Computed values

When Ga on the Si site next to O at an interstitial site in zinc-blende SiGe (ordered alloy, q = -1, point group Cs) is calculated with HSE06 at r2SCAN's lattice, the O–Si bond length at the defect (64-site supercell, single k-point) is 1.605 Å.